Crystal; Space group; Method; Largest site-resolved magnetic moment [μB]; Js [T]; Magnitude of the spin polarisation P at the Fermi energy [%]; Energy advantage of parallel spin alignment over the best alternative arrangement [meV per magnetic atom]
Ti2Ga; P6_3/mmc; r²SCAN; 1.11; 0.23; 56; 30